{"formula": "otherwise H-covered 4H-SiC(0001) with bilayer steps", "case": "reaction H2O(g) → OH* + H* (dissociative adsorption; OH goes to the Si atom and H to the C atom) at an atom of a step's edge and a top atom bonded to it (bare C and bare Si), 2.62 nm² cell", "xc": "HSE06-D3(BJ)//r2SCAN+rVV10", "remark": "not checked against measurements", "binding energy before reaction (negative if bound) [eV]": -1.29, "energy of reaction, from isolated reactants to product [eV]": -3.96}
{"formula": "hydroxylated α-Al2O3(0001) with 15.3 bridging OH/nm²", "case": "reaction O-H* + SiH2(NHtBu)2 → O-SiH2(NHtBu)* + tBuNH2 (first ligand exchange), A = 1.37 nm² per surface cell", "xc": "rev-vdW-DF2//r2SCAN+rVV10", "remark": "not checked against measurements", "binding energy before reaction (negative if bound) [eV]": -0.96, "net reaction energy including product desorption, from separated reactants to separated products [eV]": -0.63, "E(separated products, best site found) − E(separated reactants) [eV]": -0.98, "energy of the adsorbed products relative to the separated reactants, before desorption [eV]": -1.20, "energy needed to release the adsorbed product into the gas phase [eV]": 0.57}
{"formula": "OH-terminated α-cristobalite SiO2(101), 4.9 single SiOH/nm²", "case": "reaction O-H* + SiCl4 → O-SiCl3* + HCl (first ligand exchange), A = 1.63 nm² per surface cell", "xc": "ωB97M-V//r2SCAN+rVV10", "remark": "not checked against measurements", "binding energy before reaction (negative if bound) [eV]": -0.45, "net reaction energy including product desorption, from separated reactants to separated products [eV]": -0.52, "energy of the adsorbed products relative to the separated reactants, before desorption [eV]": -0.94, "energy needed to release the adsorbed product into the gas phase [eV]": 0.41}
{"formula": "dimer-reconstructed Si(100)-(2×1) surface with each dimer atom capped by one H", "case": "etch step (*Si)2(*SiH)SiF + HF(g) → (*Si)2SiF2 + *SiH2 (HF breaking the Si-Si dimer bond), surface area of 1.18 nm² per cell", "xc": "RPBE//r2SCAN+rVV10", "remark": "not checked against measurements", "initial-state adsorption energy E_ads (negative values indicate binding) [eV]": -0.07, "reaction energy referenced to the separated reactants [eV]": -0.97}
{"formula": "clean Si(001)-(2×1) with a top layer of Ge", "case": "reaction Si2H6(g) → SiH3* + SiH3* (dissociative adsorption; the two halves go to neighbouring atoms of two dimers in one row) at whichever two nearby dimer atoms give the lowest path (bare Ge and bare Ge), A = 2.36 nm² per surface cell", "xc": "HSE06-D3(BJ)//r2SCAN+rVV10", "remark": "not checked against measurements", "binding energy before reaction (negative if bound) [eV]": -0.75, "energy of reaction, from isolated reactants to product [eV]": -1.92, "energy change from the separated reactants to the product, at the best site located [eV]": -2.18}
{"formula": "otherwise clean GaN(10-10)", "case": "reaction NH3(g) + H* → NH2* + H2(g) (exchange with a surface group; the molecule's H atom bonds to the surface group's H atom, and the rest of the molecule stays on the surface) at a surface Ga atom, 1.32 nm² cell", "xc": "HSE06-D3(BJ)//r2SCAN+rVV10", "remark": "not checked against measurements", "binding energy before reaction (negative if bound) [eV]": -1.72, "net reaction energy including product desorption, from separated reactants to separated products [eV]": -0.14, "energy of the adsorbed products relative to the separated reactants, before desorption [eV]": -0.32, "energy needed to release the adsorbed product into the gas phase [eV]": 0.18}
{"formula": "hydroxylated monoclinic-phase HfO2 (-111), OH site density 2.3 per nm² terminal plus 2.3 per nm² bridging", "case": "reaction O-H* + SiH3(NSi2H6) → O-SiH3* + disilazane (first ligand exchange), A = 1.31 nm² per surface cell", "xc": "r2SCAN+rVV10", "remark": "not checked against measurements; a more strongly bound state lies off this path", "binding energy before reaction (negative if bound) [eV]": -0.97}
{"formula": "chlorine-terminated germanium (111) with one Ge-Cl bond per top-layer atom", "case": "etch step (*Ge)3GeCl + H2O(g) → (*Ge)3Ge(OH) + HCl(g) (H2O replacing Cl), simulation cell of 1.25 nm²", "xc": "RPBE//r2SCAN+rVV10", "remark": "not checked against measurements", "binding energy of the reactant to the surface (negative if bound) [eV]": 0.05, "reaction energy ΔE_r (free reactants → free products) [eV]": 0.40, "reaction energy before product desorption (relative to isolated reactants) [eV]": 0.38, "energy required to desorb the volatile reaction product [eV]": 0.03}
{"formula": "clean GaAs(001)-c(4×4)α surface", "case": "reaction Al(CH3)3(g) → Al(CH3)2* + CH3* (dissociative adsorption; Al(CH3)2 goes to the As atom and CH3 to the Ga atom) at the two atoms of one dimer (bare Ga and bare As), dimer located midway along its block, lateral cell area 1.28 nm²", "xc": "RPBE//r2SCAN+rVV10", "remark": "not checked against measurements", "binding energy before reaction (negative if bound) [eV]": 0.05, "energy of reaction, from isolated reactants to product [eV]": -0.25}
{"formula": "pristine β-Si3N4(0001)", "case": "etch step *Si + *NH2 + HCl(g) → *Si-Cl + NH3(g) (HCl turning NH2 into NH3; once the site has reacted with 2 HCl), simulation cell of 1.50 nm²", "xc": "r2SCAN+rVV10", "remark": "not checked against measurements; the surface is metastable, as it has a lower form", "binding energy of the reactant to the surface (negative if bound) [eV]": -0.73, "reaction energy ΔE_r (free reactants → free products) [eV]": -0.02, "reaction energy before product desorption (relative to isolated reactants) [eV]": -2.22, "energy required to desorb the volatile reaction product [eV]": 2.20}
{"formula": "bare C54-TiSi2(001)", "case": "etch step HCl(g) → Cl (on 1 Ti) + H (on 1 Si and 1 Ti) (HCl breaking its H-Cl bond), surface area of 1.57 nm² per cell", "xc": "rev-vdW-DF2//r2SCAN+rVV10", "remark": "not checked against measurements; the surface is metastable, as it has a lower form", "initial-state adsorption energy E_ads (negative values indicate binding) [eV]": -0.51, "reaction energy referenced to the separated reactants [eV]": -1.92}
{"formula": "clean Si(001)-2×1, with one Sb atom in the nearest like top site that isn't bonded to the site", "case": "reaction SiH4(g) → SiH3* + H* (dissociative adsorption) at the two atoms of one dimer (bare Si and bare Si), 2.36 nm² cell", "xc": "HSE06-D3(BJ)//r2SCAN+rVV10", "remark": "not checked against measurements", "binding energy before reaction (negative if bound) [eV]": -0.48, "energy of reaction, from isolated reactants to product [eV]": -2.40}
{"formula": "(110)-oriented rutile TiO2 with a bare surface", "case": "etch step ClF3(g) → ClF2 (on 1 O) + F (on 1 Ti) (ClF3 breaking its Cl-F bond), surface area of 1.15 nm² per cell", "xc": "rev-vdW-DF2//r2SCAN+rVV10", "remark": "not checked against measurements; sensitive to the slab's thickness", "initial-state adsorption energy E_ads (negative values indicate binding) [eV]": -0.75, "reaction energy referenced to the separated reactants [eV]": -1.62}